| crystal | space group | case | method | remark | result |
|---|---|---|---|---|---|
| amorphous 1:4:1 indium-gallium-zinc oxide | - | In atom (bonded to 5 O at 2.04 to 2.44 Å), sample 6, generated by quenching, no defect introduced | LAK on r2SCAN geometries | such values missed their lab check, which had only other elements; a learned potential made the glass | quadrupole coupling C_Q of ¹¹⁵In -280 MHz |
| near-surface S out-diffusion in Ru(0001) | - | 1.7 S nm⁻², emergence from the most stable subsurface site (2.15–4.3 Å deep) to the most stable surface site | rev-vdW-DF2 | not checked against measurements; metastable, as a structure with a displaced host atom lies lower; the saddle leads to a state with a displaced host atom; not the effective barrier, as the route passes a lower minimum that would trap the atom | energy of the saddle point relative to the starting site (without zero-point energy) 0.09 eV |
| hydroxylated α-cristobalite SiO2(101) with 4.9 single silanols per nm² | - | reaction O-SiH2I* + H2O + H2O → O-SiH2(OH)* + HI + H2O (co-reactant's ligand exchange; following O-H* + SiH2I2 → O-SiH2I* + HI; the grafted Si is bonded to one O of the surface), 1.63 nm² surface cell | ωB97M-V//r2SCAN+rVV10 | r2SCAN+rVV10 missed its lab check on barriers; a higher saddle may lie on the way | activation barrier (largest rise from a minimum to a saddle) 0.69 eV |
| elementary step BH2F* + * → BH2* + F* on Pt(111) | - | - | harmonic transition-state theory on optB88-vdW//rev-vdW-DF2 | the same calculation in rev-vdW-DF2 missed its lab check on barriers; only an estimate, as no saddle converged; a reactant or product has no intact minimum | log10 of the backward rate constant in s⁻¹ (300 °C, per site at unit coverages) 13.1 |
| reaction EtCpH* → (EtCp)* + H* on Al/Ru-terminated RuAl(110) | - | EtCpH: 1-ethylcyclopentadiene | harmonic transition-state theory on RPBE//rev-vdW-DF2 | - | log10 of the forward rate constant in s⁻¹ (200 °C) 7.7; log10 of the forward rate constant in s⁻¹ (300 °C) 8.6; log10 of the forward rate constant in s⁻¹ (400 °C) 9.2; log10 of the backward rate constant in s⁻¹ (300 °C, per site at unit coverages) 4.6; log10 of the reaction probability per collision from the gas (300 °C) -6.0 |
| amorphous GaZnO_x (Ga/Zn = 1/1) | - | O atom (neighbours Ga at 1.88 Å (which has 5 O), Zn at 1.96 Å (5 O), Zn at 2.00 Å (4 O), Zn at 2.13 Å (5 O)), defect-free, melt-quenched sample 3, broadened by 1 eV, energy scale aligned to the experimental peak of ZnO | r2SCAN with a full core hole | not checked against measurements; a learned potential made the glass | peak cross-section of the O K-edge absorption (1st of 2 peaks) 1.19 Mb; peak cross-section of the O K-edge absorption (2nd of 2 peaks) 0.86 Mb |
| chlorine substituting for cobalt at the coincidence interface between Si-terminated CoSi2(111) and N-terminated WC-type TaN(0001) | - | solute on an Co site 1.1 Å from the interface, one per 0.86 nm², 7:12 cell match, 10.9° rotation, TaN strain -2.2% and -2.2% | r²SCAN | not checked against measurements; an idealized interface, with no sites tried inside the TaN; a lower structure may exist; the clean interface may be only metastable | segregation energy from a substitutional site in bulk CoSi2 (negative if bound) -1.29 eV |
| amorphous In-Ga-Zn oxide (In:Ga:Zn = 3:2:1) | - | Ga atom (neighbours O at 1.84, 1.84 and 1.95 Å; H at 1.60 Å; nearest metal Zn at 2.83 Å; 1.6 Å from the defect) at an O vacancy holding one H (charge +1; as H on metal; the missing O was bonded to 1 In, 1 Ga and 2 Zn; nearest metals Ga at 1.9 Å, Zn at 2.3 Å, In at 2.5 Å, Zn at 2.6 Å and Ga at 3.2 Å) | LAK ΔSCF on r2SCAN geometries | not checked against measurements; a learned potential made the glass; includes a lasting rearrangement of the glass; without the cell's charged background, about 0.2 eV higher per unit of positive charge | core-level Ga 2p binding-energy shift (relative to its element's mean in the defect-free film) 0.48 eV |
| amorphous 4:1:1 indium-gallium-zinc oxide | - | O atom (bonded to 1 In, 1 Ga and 1 Zn; 3.16 Å from the defect) at an O vacancy (charge 0; the missing O was bonded to 2 In and 1 Ga; nearest metals In at 1.3 Å, In at 1.9 Å, Ga at 2.6 Å, Zn at 3.1 Å and In at 3.9 Å) | HSE06 on r2SCAN geometries | such values missed their lab check; a learned potential made the glass | quadrupole coupling C_Q of ¹⁷O 4.85 MHz |
| ordered Mg0.125Zn0.875Se | F-43m | Ti in an interstitial position, chemically ordered alloy | r2SCAN with HSE06 band edges | a lower state may be missing; less sure for a partly filled d or f shell; an unsure finite-size correction; a charge may not be stable; the host's gap may be too narrow | transition level above valence band (+3/+2) 0.36 eV; transition level below conduction band (+3/+2) 2.13 eV |
| amorphous 3:1:1 indium-gallium-zinc oxide | - | O atom (bonded to 2 In, 1 Ga and 1 Zn; 2.35 Å from the defect) at an O vacancy holding one H (charge -1; as H on metal; the missing O was bonded to 3 In and 1 Ga; nearest metals Ga at 1.6 Å, In at 1.8 Å, In at 2.3 Å, In at 2.7 Å and In at 3.4 Å) | r²SCAN | not checked against measurements; a learned potential made the glass; metals trap two of the electrons, and in HSE06 such forms are almost never as stable as charge +1; without the cell's charged background, about 0.2 eV higher per unit of positive charge; with the core hole its sign may differ | initial-state O 1s binding-energy shift (relative to its element's mean in the defect-free film) 0.57 eV; initial-state O 1s binding-energy shift (relative to the same atom without the defect) 0.40 eV |
| initially bare TiN(100), then modified (N replaced by 3 Cl: 1.4 per nm²) | - | recoil ejection of TiCl from the surface, kick along the outward normal to the group TiCl as a whole with ligands that it shared with its neighbours, which has 4 Ti-N and 3 Cl-Ti bonds to the surface and whose Ti lies 2.53 Å below the highest atom, 0.71 nm² cell at 0 K | r²SCAN | not checked against measurements | frozen-atom removal energy (to take neutral TiCl far away with every atom frozen) 9.30 eV |
| B–O bond breaking by OH⁻(aq) in the B(OH)2-OSi(OH)3 cluster model of borosilicate glass | - | no further explicit waters, etchant at 1 mol/L, associative path | PBE0-D3(BJ)/SMD//B3LYP-D4 | this method missed its lab check; with so few waters the barrier may be far off | Gibbs energy barrier at 25 °C (largest rise from the reactants or any minimum reached first) 56.4 kJ/mol; log10 of the Eyring rate per bond in s⁻¹ (25 °C, 1 mol/L of etchant) 2.9 |
| bare Mo(110) | - | surface Mo atom (bonded to 10 Mo, and to O of the adsorbate; 0.2 Å above the adsorbate-free surface's top heavy atom; one of 2 alike) beside intact adsorbed Ti(OMe)4, coverage 0.89 per nm² | RPBE ΔSCF on r2SCAN+rVV10 geometries | its lab check passed, but had no case like this | core-level Mo 3d5/2 binding energy (from the Fermi level, calibrated to one measured line) 227.93 eV; core-level Mo 3d5/2 binding-energy shift (relative to the substrate's own line) 0.03 eV |
| free-standing Hf0.5Zr0.5O2 slab (parent phase: tetragonal P42/nmc, orientation: (101), cation layers: 6) | - | indices based on a 3.6 × 3.6 × 5.2 Å cell, Hf/Zr alternating planes, bare surfaces, 2 Dy at Hf sites with 1 V_O per 45 Å² cell, dopants in the central layers | r2SCAN+rVV10 | not checked against measurements; the doped film is only metastable; the k-mesh can miss a band edge; 4f levels left out | ionisation energy (face with the higher vacuum level) 7.15 eV; ionisation energy (face with the lower vacuum level) 6.67 eV; electron affinity (face with the higher vacuum level) 3.02 eV; electron affinity (face with the lower vacuum level) 2.54 eV; computed band gap (counting any surface states) 4.13 eV |
| NbN | P-6m2 | Be migration by the vacancy mechanism, on Nb's site, paired with a vacancy of Nb, rich limits set by the pure elements or spontaneous vacancies, ignoring other compounds | optB86b-vdW on r2SCAN geometries | the same calculation in r2SCAN missed its lab check; diffusion in real samples may be far faster | activation energy of diffusion with equilibrium vacancies (Nb-rich) 5.26 eV; activation energy of diffusion with equilibrium vacancies (N-rich) 2.59 eV |
| amorphous InGaO_x (In/Ga = 2/1) | - | O atom (bonded to 2 In and 1 Ga; 2.53 Å from the defect) at interstitial H (charge -1; as H on metal; nearest metals In at 1.8 Å, In at 1.8 Å, Ga at 3.0 Å, Ga at 3.1 Å and In at 3.3 Å) | r²SCAN | such values missed their lab check; a learned potential made the glass; usually not the lowest form at this charge | quadrupole coupling C_Q of ¹⁷O 5.02 MHz; field-gradient asymmetry η 0.77 |
| diamond cubic Si | - | Pt-S pair (Pt_Si–S_Si), charge 0, spin 1, about C3v symmetry, nucleus: Pt with 3 Si at 2.32 to 2.33 Å and 1 S at 2.42 Å, part of the defect and with the most spin | HSE06 | the ground state is unsure; sensitive to the k-mesh | net spin on the atom (in its Voronoi cell) 0.498 electrons; net s spin on the atom (in its PAW sphere) -0.003 electrons; net p spin on the atom (in its PAW sphere) 0.053 electrons; net d spin on the atom (in its PAW sphere) 0.151 electrons |
| solid Cr(C10H21O)3O (C10H21O has SMILES CC(C)(C)C(C)([O-])C(C)(C)C) | - | molecular crystal, space group C2/c, 4 formula units per primitive cell | r2SCAN+rVV10//rev-vdW-DF2 | the same calculation in rev-vdW-DF2 missed its lab check on differences between like compounds | static sublimation energy (no vibrations) 166.4 kJ/mol; sublimation enthalpy at 298 K (estimated as the static energy minus 2RT) 161.5 kJ/mol |
| tetragonal (P4mm) PbZr0.5Ti0.5O3(001) sandwiched between short-circuited Au(001) electrodes | - | 17 cation planes thick, ending in PbO, ordered alloy, fcc Au strained to fit the film, abrupt single-domain model | r2SCAN+rVV10 | not checked against measurements | out-of-plane polarization in the film's middle as a share of the bulk's 89 % |
| monoclinic ZrO2 | P21/c | Si on Zr's site next to Ti on Zr's site, charge -1, spin 1/2, about C1 symmetry, nucleus: Zr with 7 O at 2.06 to 2.29 Å, 3.34 Å from the atom with the most spin | r2SCAN on HSE06 geometries | hardly checked against measurements for such a metal; the isotropic part is numerically unsure by about 3 MHz; the isotropic part lacks core polarization; in a test radical the isotropic part was over 25% off the all-electron value | isotropic ⁹¹Zr hyperfine coupling a -4.09 MHz |
| amorphous 2:1:3 indium-gallium-zinc oxide | - | O vacancy holding two H (charge +2) | r²SCAN | not checked against measurements; a learned potential made the glass; with the core hole its sign may differ; some sites include a lasting rearrangement of the glass | scatter (1σ) of the initial-state O 1s binding-energy shift (among 7 sites, each averaged over the O other than a hydroxyl's within 4 Å of the defect, relative to the same atoms without it) 0.05 eV |
| amorphous InZnO_x (In/Zn = 5/1) | - | Zn atom (bonded to 5 O; 2.13 Å from the defect) at an O vacancy (charge +2; the missing O was bonded to 3 In and 1 Zn; nearest metals Zn at 2.1 Å, In at 2.4 Å, In at 2.5 Å, In at 2.6 Å and In at 3.1 Å) | HSE06 on r2SCAN geometries | such values missed their lab check; a learned potential made the glass | quadrupole coupling C_Q of ⁶⁷Zn -39.0 MHz |
| pre-reactive complex for the oxidative addition reaction RhCl(PF3) + HF → RhHClF(PF3) in the gas phase | - | S = 1 | PBE0-D3(BJ)//ωB97X-D3(BJ) | not checked against measurements | enthalpy at 298 K relative to the separated reactants -43.4 kJ/mol |
| fluorinated α-Al2O3(0001) with 10.2 F/nm² | - | ligand transfer F* + HCOOH → HCOO* + HF, which hands HCOO to a top Al atom (originally bonded to 2 O and 2 F), 1.37 nm² surface cell | r2SCAN+rVV10 | the starting site has a lower form | Bader charge of the reacting Al atom at the transition state 2.61 e; Bader charge of the reacting F atom at the transition state -0.81 e; Bader charge of the reacting H atom at the transition state 0.69 e |
| reaction CoCp(CO)2* + H* → Co(CO)2* + CpH* on Si-terminated CoSi2(111) precovered with 8.1 H per nm² | - | surface cell area 1.49 nm² | rev-vdW-DF2 | this method missed its lab check on clean surfaces' barriers; the layer has a lower arrangement that the search missed; the saddle has no imaginary mode on a rigid slab; a lower path, on which other bonds change too, may exist; the barrier may be too low, as DFT didn't follow the whole path; a lower path may have been missed; DFT didn't follow the whole path | activation barrier from the separately adsorbed reactants 2.18 eV |
| Ge(111), with one H on each top Ge atom, after adsorbing 14.4 O per nm² | - | reaction 1/2 O2(g) → O(surface), 1.25 nm² cell | rev-vdW-DF2//r2SCAN+rVV10 | r2SCAN+rVV10 missed its lab check on metals; a rebuilt layer, which a real surface needn't reach | mean reaction energy (from zero up to this coverage) -2.45 eV; mean reaction energy (from 7.2 per nm² up to this coverage) -2.37 eV |
| Cu3Pd | Pm-3m | cleavage on the (111) plane, L12 structure, cut between atomic planes 2.12 Å apart, with Cu and Pd outermost on both sides | r²SCAN | - | traction (at a rigid opening of 1.4 Å) 10.1 GPa; traction (at a rigid opening of 1.9 Å) 5.46 GPa; traction (at a rigid opening of 2.6 Å) 2.18 GPa; traction (at a rigid opening of 3.6 Å) 0.54 GPa |
| bare wurtzite ZnO(10-10) | - | ordered monolayer of the phosphonic acid C6H6F9O3P (R-PO(OH)2 → RPO3H* + H*, R = 1H,1H,2H,2H-perfluorohexyl, H* on a surface anion), 2.98 molecules per nm², 1 per cell | rev-vdW-DF2 | - | number of gauche bonds in the tails 0 per cell; mean number of bonds to the surface 2 per molecule; mean bond length from the molecule's O to the surface's Zn 1.96 Å |
| clean amorphous InGaZnO4 surface | - | one impact of a neutral 25 eV Cl atom, normal incidence, impact line 0.86 Å from an O atom 2.0 Å below the top and 1.02 Å from a Zn atom 2.0 Å below the top, slab at 0 K, at peak force on the projectile | RPBE on r2SCAN geometries | not checked against measurements; one trajectory, not a mean; a learned potential made the glass | potential energy (relative to the slab at rest and the projectile far away) 12.88 eV |
| freestanding (111)-oriented nonpolar Pbcn HfO2 thin film with a thickness of 5 cation layers | - | indexed with a = 4.9 Å, b = 5.7 Å, c = 5.2 Å, clean slab biaxially strained by -1.5% | one-shot HSE06 on r2SCAN+rVV10 orbitals and geometries | this method missed its lab check; it may have no barrier to the lower form; only metastable; the k-mesh can miss a band edge | ionisation energy (from the bulk band edge, face with the higher vacuum level) 8.43 eV; ionisation energy (from the bulk band edge, face with the lower vacuum level) 8.29 eV |
| amorphous 2:1:2 indium-gallium-zinc oxide | - | O atom (bonded to 2 Ga and 1 Zn; 1.76 Å from the defect) at an O vacancy holding two H (charge +2; as one H on metal and a hydroxyl; the missing O was bonded to 1 In, 1 Ga and 1 Zn; nearest metals Ga at 1.7 Å, In at 2.3 Å, Zn at 2.4 Å, In at 3.3 Å and Zn at 3.4 Å) | r²SCAN | such values missed their lab check; a learned potential made the glass | quadrupole coupling C_Q of ¹⁷O 3.40 MHz; field-gradient asymmetry η 0.48 |